Relaxed structures from a DFT study of the ligand transfer O* + TaF5 → O-TaF4* + F*, which hands F to a top Si atom (originally bonded to 4 O) on amorphous SiO2 with 1.4 free OH per nm²

They can include metastable forms and reference structures, such as a clean host or a free molecule. Learned potentials proposed many of the starting structures, and made any amorphous part.

A slab (F5H8O58Si29Ta), relaxed in r2SCAN+rVV10 with the first 34 atoms held:
101
Lattice="12.0481 0 0 -0.1842 12.0409 0 0 0 27.5" pbc="T T F"
H 6.495 8.504 6
H 1.397 2.37 6.221
H 5.891 4.253 6.189
H 11.44 11.547 6.235
O 0.269 11.591 6.618
O 0.771 2.226 6.933
O 8.161 3.645 7.092
H 10.633 4.226 7.212
Si 6.606 3.958 7.436
Si 6.571 8.685 7.449
Si 0.771 0.764 7.654
O 7.192 10.182 7.743
H 2.94 4.14 7.884
Si 9.444 3.98 8.027
O 5.941 2.668 8.148
O 7.549 7.546 8.092
O 5.076 8.57 8.086
O 2.237 0.405 8.21
O 6.488 5.182 8.481
O 9.145 0.083 8.704
O 11.695 0.874 8.784
O 9.067 5.368 8.81
O 3.884 10.753 8.875
O 9.703 2.679 8.951
Si 7.654 6.183 8.968
Si 7.948 10.878 9
Si 3.326 0.06 9.347
Si 10.2 1.178 9.301
Si 4.285 9.267 9.312
O 8.806 9.659 9.647
O 2.968 8.441 9.835
O 6.863 11.426 10.101
O 5.329 9.28 10.562
O 2.308 11.819 10.685
Si 2.973 4.296 9.357
O 3.054 5.888 9.53
Si 5.339 2.508 9.635
O 4.484 1.144 9.652
O 4.331 3.7 10.002
O 1.741 3.645 10.212
O 6.591 2.653 10.649
O 7.396 6.401 10.557
Si 2.859 7.045 10.612
O 10.466 1.077 10.868
O 1.403 6.811 11.294
Si 9.114 9.53 11.274
O 9.17 3.245 11.553
O 4.092 7.124 11.672
O 10.532 10.164 11.718
Si 7.071 11.623 11.681
O 8.115 0.939 11.848
Si 7.732 2.516 11.759
Si 1.367 3.323 11.771
O 9.014 7.999 11.787
Si 10.457 2.292 11.927
O 11.808 3.159 11.887
Si 7.727 7.027 12.01
Si 5.038 8.429 11.956
O 7.961 10.341 12.082
Si 2.036 0.295 12.166
O 2.092 1.935 12.229
O 6.447 7.883 12.524
O 0.319 11.906 12.496
O 5.798 11.923 12.645
O 1.779 4.63 12.686
Si 1.21 6.169 12.775
O 4.271 9.426 12.954
Si 11.346 10.75 13.002
O 7.221 2.961 13.199
O 8.07 5.922 13.162
O 10.212 1.573 13.332
O 2.827 11.657 13.27
O 11.748 6.121 13.382
O 0.227 9.534 13.539
O 1.951 7.296 13.713
Si 3.614 10.441 14.024
O 10.268 11.307 14.143
Si 9.342 0.498 14.23
Si 6.268 0.063 14.28
F 5.304 5.542 14.34
O 7.703 11.695 14.312
Si 1.214 8.59 14.42
Si 8.336 5.633 14.732
Si 7.549 2.614 14.753
O 2.465 9.576 14.868
O 4.863 11.162 14.862
O 6.267 1.558 14.993
Si 11.436 6.369 14.98
O 9.81 6.191 15.141
O 8.829 1.715 15.251
O 7.924 4.143 15.252
F 4.942 8.033 15.259
O 0.108 7.809 15.392
O 7.291 6.598 15.639
O 0.018 5.213 15.919
Ta 5.103 6.322 16.036
H 7.706 7.225 16.243
H 0.904 5.356 16.262
F 3.272 6.159 16.323
F 5.501 4.654 16.809
F 5.697 7.161 17.608

A slab (F5H8O58Si29Ta), relaxed in r2SCAN+rVV10 with the first 34 atoms held:
101
Lattice="12.0481 0 0 -0.1842 12.0409 0 0 0 27.5" pbc="T T F"
H 6.495 8.504 6
H 1.397 2.37 6.221
H 5.891 4.253 6.189
H 11.44 11.547 6.235
O 0.269 11.591 6.618
O 0.771 2.226 6.933
O 8.161 3.645 7.092
H 10.633 4.226 7.212
Si 6.606 3.958 7.436
Si 6.571 8.685 7.449
Si 0.771 0.764 7.654
O 7.192 10.182 7.743
H 2.94 4.14 7.884
Si 9.444 3.98 8.027
O 5.941 2.668 8.148
O 7.549 7.546 8.092
O 5.076 8.57 8.086
O 2.237 0.405 8.21
O 6.488 5.182 8.481
O 9.145 0.083 8.704
O 11.695 0.874 8.784
O 9.067 5.368 8.81
O 3.884 10.753 8.875
O 9.703 2.679 8.951
Si 7.654 6.183 8.968
Si 7.948 10.878 9
Si 3.326 0.06 9.347
Si 10.2 1.178 9.301
Si 4.285 9.267 9.312
O 8.806 9.659 9.647
O 2.968 8.441 9.835
O 6.863 11.426 10.101
O 5.329 9.28 10.562
O 2.308 11.819 10.685
Si 2.978 4.289 9.356
O 3.058 5.882 9.53
Si 5.342 2.504 9.633
O 4.482 1.143 9.651
O 4.337 3.698 10.005
O 1.746 3.631 10.204
O 6.599 2.636 10.637
O 7.396 6.4 10.555
Si 2.872 7.043 10.605
O 10.466 1.079 10.87
O 1.421 6.823 11.298
Si 9.106 9.52 11.277
O 9.169 3.243 11.548
O 4.101 7.121 11.669
O 10.522 10.162 11.718
Si 7.07 11.619 11.683
Si 7.733 2.514 11.758
Si 1.368 3.314 11.763
O 9.015 7.989 11.788
O 8.116 0.935 11.867
Si 10.458 2.298 11.927
O 11.809 3.166 11.878
Si 7.735 7.003 12.02
Si 5.055 8.421 11.955
O 7.952 10.333 12.084
Si 2.029 0.286 12.164
O 2.082 1.925 12.23
O 6.456 7.875 12.519
O 0.321 11.882 12.507
O 5.789 11.915 12.643
O 1.797 4.624 12.668
Si 1.224 6.156 12.761
O 4.304 9.385 13.004
Si 11.32 10.75 13.01
O 7.196 2.975 13.181
O 8.045 5.889 13.156
O 10.225 1.589 13.338
O 11.745 6.112 13.315
O 2.833 11.64 13.252
O 0.183 9.506 13.545
O 1.912 7.282 13.743
Si 3.618 10.44 14.018
O 10.238 11.323 14.128
Si 9.322 0.527 14.223
Si 6.257 0.073 14.278
O 7.689 11.713 14.32
Si 1.206 8.6 14.401
Si 7.5 2.651 14.745
Si 8.243 5.679 14.775
Si 11.401 6.229 14.9
O 2.464 9.563 14.85
O 4.856 11.161 14.865
O 6.232 1.571 14.976
O 9.82 6.035 15.086
O 8.797 1.762 15.221
O 7.764 4.178 15.276
O 0.033 7.765 15.392
O 7.352 6.72 15.625
O 0.21 5.104 15.669
H 7.79 7.532 15.898
F 9.683 8.776 16.373
F -0.078 10.203 16.356
H 0.147 5.067 16.627
Ta 11.35 8.681 17.277
F 10.989 6.851 17.611
F 1.054 8.388 17.882
F 10.729 9.455 18.828

A slab (F5H8O58Si29Ta), relaxed in r2SCAN+rVV10 with the first 34 atoms held:
101
Lattice="12.0481 0 0 -0.1842 12.0409 0 0 0 27.5" pbc="T T F"
H 6.495 8.504 6
H 1.397 2.37 6.221
H 5.891 4.253 6.189
H 11.44 11.547 6.235
O 0.269 11.591 6.618
O 0.771 2.226 6.933
O 8.161 3.645 7.092
H 10.633 4.226 7.212
Si 6.606 3.958 7.436
Si 6.571 8.685 7.449
Si 0.771 0.764 7.654
O 7.192 10.182 7.743
H 2.94 4.14 7.884
Si 9.444 3.98 8.027
O 5.941 2.668 8.148
O 7.549 7.546 8.092
O 5.076 8.57 8.086
O 2.237 0.405 8.21
O 6.488 5.182 8.481
O 9.145 0.083 8.704
O 11.695 0.874 8.784
O 9.067 5.368 8.81
O 3.884 10.753 8.875
O 9.703 2.679 8.951
Si 7.654 6.183 8.968
Si 7.948 10.878 9
Si 3.326 0.06 9.347
Si 10.2 1.178 9.301
Si 4.285 9.267 9.312
O 8.806 9.659 9.647
O 2.968 8.441 9.835
O 6.863 11.426 10.101
O 5.329 9.28 10.562
O 2.308 11.819 10.685
Si 2.972 4.296 9.358
O 3.058 5.888 9.536
Si 5.339 2.509 9.635
O 4.485 1.143 9.651
O 4.331 3.701 10.002
O 1.743 3.645 10.213
O 7.365 6.423 10.538
Si 2.854 7.046 10.615
O 6.586 2.665 10.651
O 10.468 1.08 10.869
O 1.4 6.811 11.295
Si 9.109 9.545 11.279
O 9.172 3.253 11.532
O 4.094 7.131 11.675
O 10.518 10.182 11.74
Si 7.067 11.634 11.683
O 8.114 0.948 11.833
Si 7.737 2.525 11.754
Si 1.368 3.325 11.774
O 9.012 8.006 11.773
Si 10.455 2.302 11.921
O 11.809 3.162 11.881
Si 7.749 7.013 11.981
Si 5.048 8.427 11.962
O 7.94 10.337 12.084
Si 2.035 0.294 12.167
O 2.096 1.936 12.23
O 0.317 11.916 12.502
O 6.448 7.833 12.559
O 5.794 11.943 12.647
O 1.773 4.636 12.686
Si 1.193 6.174 12.779
O 4.334 9.398 13.021
Si 11.336 10.772 13.025
O 8.1 5.858 13.066
O 7.237 2.984 13.195
O 10.199 1.604 13.333
O 2.832 11.632 13.252
O 11.731 6.123 13.379
O 0.216 9.556 13.562
O 1.934 7.307 13.708
Si 3.622 10.442 14.041
O 10.265 11.348 14.157
Si 6.264 0.097 14.285
Si 9.338 0.539 14.25
O 7.7 11.744 14.306
Si 1.2 8.595 14.429
H 6.665 7.216 14.539
Si 8.288 5.675 14.678
Si 7.538 2.66 14.76
O 2.469 9.57 14.868
O 4.855 11.2 14.868
O 6.258 1.598 14.991
Si 11.387 6.378 14.974
O 9.761 6.205 15.096
O 8.823 1.771 15.258
O 7.834 4.212 15.263
O 7.162 6.778 15.253
O 0.092 7.803 15.389
O -0.056 5.205 15.908
F 5.276 8.363 15.925
H 0.762 5.373 16.378
F 7.648 9.052 16.803
Ta 6.483 7.62 17.187
F 5.343 6.122 17.294
F 7.933 6.554 17.71
F 5.907 8.344 18.782

A slab (F5H8O58Si29Ta), relaxed in r2SCAN+rVV10 with the first 34 atoms held:
101
Lattice="12.0481 0 0 -0.1842 12.0409 0 0 0 27.5" pbc="T T F"
H 6.495 8.504 6
H 1.397 2.37 6.221
H 5.891 4.253 6.189
H 11.44 11.547 6.235
O 0.269 11.591 6.618
O 0.771 2.226 6.933
O 8.161 3.645 7.092
H 10.633 4.226 7.212
Si 6.606 3.958 7.436
Si 6.571 8.685 7.449
Si 0.771 0.764 7.654
O 7.192 10.182 7.743
H 2.94 4.14 7.884
Si 9.444 3.98 8.027
O 5.941 2.668 8.148
O 7.549 7.546 8.092
O 5.076 8.57 8.086
O 2.237 0.405 8.21
O 6.488 5.182 8.481
O 9.145 0.083 8.704
O 11.695 0.874 8.784
O 9.067 5.368 8.81
O 3.884 10.753 8.875
O 9.703 2.679 8.951
Si 7.654 6.183 8.968
Si 7.948 10.878 9
Si 3.326 0.06 9.347
Si 10.2 1.178 9.301
Si 4.285 9.267 9.312
O 8.806 9.659 9.647
O 2.968 8.441 9.835
O 6.863 11.426 10.101
O 5.329 9.28 10.562
O 2.308 11.819 10.685
Si 2.955 4.303 9.366
O 4.472 1.152 9.648
Si 5.327 2.514 9.628
O 2.988 5.892 9.576
O 4.325 3.713 9.995
O 1.73 3.651 10.229
O 7.336 6.417 10.535
O 6.578 2.633 10.64
Si 2.841 7.065 10.649
O 10.475 1.098 10.874
Si 9.12 9.485 11.292
O 1.414 6.908 11.402
O 9.136 3.251 11.541
Si 7.717 2.494 11.748
O 4.088 7.126 11.692
Si 7.092 11.602 11.675
O 8.129 0.923 11.843
Si 1.331 3.356 11.786
O 8.974 7.944 11.789
O 10.541 10.073 11.817
Si 10.435 2.322 11.926
O 11.771 3.211 11.882
Si 5.035 8.436 11.943
Si 7.656 7.003 12.006
O 7.975 10.323 12.081
Si 2.029 0.302 12.164
O 2.02 1.945 12.235
O 6.431 7.921 12.53
O 0.353 11.814 12.535
O 5.808 11.884 12.626
O 1.732 4.67 12.712
Si 1.126 6.204 12.837
O 4.271 9.44 12.919
O 7.808 5.813 13.097
Si 11.335 10.716 13.101
O 7.173 2.91 13.181
O 11.593 6.009 13.193
O 2.908 11.747 13.238
O 10.209 1.635 13.352
O 0.166 9.538 13.794
O 1.674 7.288 13.932
Si 3.678 10.509 13.96
Si 9.324 0.564 14.235
O 10.255 11.379 14.172
Si 6.282 0.009 14.256
O 7.716 11.716 14.303
Si 10.818 6.141 14.595
Si 1.298 8.732 14.639
Si 7.981 5.419 14.673
Si 7.355 2.563 14.757
O 9.595 5.133 14.785
F 10.337 7.624 14.761
O 2.603 9.674 14.835
O 4.927 11.094 14.856
O 6.142 1.476 14.971
O 8.728 1.789 15.221
O 7.292 4.08 15.332
O 7.484 6.706 15.5
O 11.863 5.814 15.85
O 0.733 8.392 16.111
H 11.717 4.966 16.293
H 7.364 6.65 16.449
F 2.245 6.441 17.123
Ta 0.558 7.164 17.555
F 10.762 7.541 17.702
F 0.191 5.485 18.356
F 1.097 8.17 19

A slab (F5H8O58Si29Ta), relaxed in r2SCAN+rVV10 with the first 34 atoms held:
101
Lattice="12.0481 0 0 -0.1842 12.0409 0 0 0 27.5" pbc="T T F"
H 6.495 8.504 6
H 1.397 2.37 6.221
H 5.891 4.253 6.189
H 11.44 11.547 6.235
O 0.269 11.591 6.618
O 0.771 2.226 6.933
O 8.161 3.645 7.092
H 10.633 4.226 7.212
Si 6.606 3.958 7.436
Si 6.571 8.685 7.449
Si 0.771 0.764 7.654
O 7.192 10.182 7.743
H 2.94 4.14 7.884
Si 9.444 3.98 8.027
O 5.941 2.668 8.148
O 7.549 7.546 8.092
O 5.076 8.57 8.086
O 2.237 0.405 8.21
O 6.488 5.182 8.481
O 9.145 0.083 8.704
O 11.695 0.874 8.784
O 9.067 5.368 8.81
O 3.884 10.753 8.875
O 9.703 2.679 8.951
Si 7.654 6.183 8.968
Si 7.948 10.878 9
Si 3.326 0.06 9.347
Si 10.2 1.178 9.301
Si 4.285 9.267 9.312
O 8.806 9.659 9.647
O 2.968 8.441 9.835
O 6.863 11.426 10.101
O 5.329 9.28 10.562
O 2.308 11.819 10.685
Si 2.955 4.303 9.366
O 4.473 1.151 9.648
Si 5.327 2.514 9.628
O 2.989 5.892 9.576
O 4.324 3.713 9.996
O 1.73 3.653 10.229
O 7.336 6.417 10.535
O 6.578 2.633 10.639
Si 2.842 7.065 10.648
O 10.474 1.097 10.874
Si 9.121 9.486 11.292
O 1.415 6.907 11.401
O 9.136 3.252 11.54
Si 7.717 2.494 11.748
O 4.089 7.126 11.692
Si 7.092 11.602 11.675
O 8.128 0.924 11.844
Si 1.332 3.357 11.786
O 8.974 7.944 11.789
O 10.542 10.073 11.816
Si 10.435 2.322 11.926
O 11.771 3.21 11.882
Si 5.035 8.437 11.943
Si 7.656 7.003 12.006
O 7.976 10.324 12.081
Si 2.03 0.302 12.164
O 2.021 1.945 12.235
O 6.432 7.922 12.53
O 0.353 11.815 12.535
O 5.808 11.883 12.626
O 1.731 4.67 12.713
Si 1.126 6.204 12.837
O 4.271 9.44 12.919
O 7.808 5.814 13.097
Si 11.335 10.717 13.1
O 7.174 2.912 13.18
O 11.592 6.01 13.191
O 2.908 11.747 13.239
O 10.208 1.636 13.352
O 0.166 9.539 13.795
O 1.673 7.288 13.931
Si 3.678 10.509 13.96
Si 9.323 0.564 14.236
O 10.255 11.38 14.171
Si 6.282 0.009 14.256
O 7.716 11.717 14.303
Si 10.819 6.14 14.594
Si 1.298 8.732 14.639
Si 7.981 5.42 14.673
Si 7.354 2.564 14.756
O 9.594 5.133 14.785
F 10.338 7.624 14.762
O 2.603 9.674 14.835
O 4.927 11.093 14.856
O 6.141 1.477 14.969
O 8.727 1.791 15.221
O 7.292 4.081 15.332
O 7.485 6.707 15.5
O 11.865 5.811 15.847
O 0.734 8.391 16.111
H 11.717 4.964 16.291
H 7.377 6.653 16.451
F 2.255 6.438 17.107
Ta 0.57 7.159 17.552
F 10.775 7.534 17.713
F 0.208 5.476 18.35
F 1.12 8.161 18.996

A slab (F5H8O58Si29Ta), relaxed in r2SCAN+rVV10 with the first 34 atoms held:
101
Lattice="12.0481 0 0 -0.1842 12.0409 0 0 0 27.5" pbc="T T F"
H 6.495 8.504 6
H 1.397 2.37 6.221
H 5.891 4.253 6.189
H 11.44 11.547 6.235
O 0.269 11.591 6.618
O 0.771 2.226 6.933
O 8.161 3.645 7.092
H 10.633 4.226 7.212
Si 6.606 3.958 7.436
Si 6.571 8.685 7.449
Si 0.771 0.764 7.654
O 7.192 10.182 7.743
H 2.94 4.14 7.884
Si 9.444 3.98 8.027
O 5.941 2.668 8.148
O 7.549 7.546 8.092
O 5.076 8.57 8.086
O 2.237 0.405 8.21
O 6.488 5.182 8.481
O 9.145 0.083 8.704
O 11.695 0.874 8.784
O 9.067 5.368 8.81
O 3.884 10.753 8.875
O 9.703 2.679 8.951
Si 7.654 6.183 8.968
Si 7.948 10.878 9
Si 3.326 0.06 9.347
Si 10.2 1.178 9.301
Si 4.285 9.267 9.312
O 8.806 9.659 9.647
O 2.968 8.441 9.835
O 6.863 11.426 10.101
O 5.329 9.28 10.562
O 2.308 11.819 10.685
Si 3.039 4.289 9.377
O 4.465 1.146 9.641
Si 5.369 2.464 9.626
O 3.02 5.876 9.609
O 4.427 3.71 10.02
O 1.825 3.593 10.208
O 6.711 2.343 10.529
O 7.317 6.418 10.528
Si 2.822 7.065 10.659
O 10.399 1.074 10.881
Si 9.125 9.445 11.264
O 1.379 6.904 11.396
O 9.116 3.204 11.616
O 11.781 3.239 11.716
O 4.064 7.132 11.708
O 10.576 10.017 11.673
Si 7.072 11.542 11.7
Si 7.698 2.455 11.773
Si 1.356 3.353 11.753
O 8.965 7.918 11.773
Si 10.482 2.322 11.912
Si 5.013 8.441 11.949
Si 7.634 7 12.005
O 7.995 10.295 12.075
Si 1.996 0.296 12.153
O 8.177 0.86 12.168
O 1.985 1.935 12.247
O 6.418 7.937 12.524
O 0.312 11.806 12.462
O 5.769 11.835 12.601
O 1.757 4.673 12.657
Si 1.093 6.184 12.835
O 4.226 9.439 12.912
O 6.866 2.998 12.999
Si 11.272 10.711 12.982
O 7.762 5.809 13.081
O 2.849 11.734 13.24
O 11.602 5.892 13.303
O 10.386 1.665 13.363
O 0.082 9.553 13.741
Si 9.14 0.588 13.919
O 1.622 7.293 13.914
O 10.058 11.365 13.881
Si 3.606 10.49 13.959
Si 6.019 12.022 14.26
O 7.607 11.664 14.39
H 11.24 2.85 14.493
Si 7.127 2.642 14.574
Si 11.081 5.075 14.608
Si 1.203 8.734 14.591
Si 7.943 5.45 14.664
O 8.554 1.903 14.801
O 11.754 3.634 14.759
O 9.511 5.053 14.787
O 2.517 9.657 14.814
O 5.987 1.498 14.851
O 4.842 11.079 14.858
O 7.119 4.126 15.204
F 10.164 7.982 15.287
O 7.501 6.718 15.533
F 11.657 5.902 15.896
O 0.582 8.442 16.057
H 7.98 6.87 16.358
Ta 11.067 7.856 16.951
F 9.534 6.826 17.45
F 10.582 9.422 17.773
F -0.018 6.987 18.284
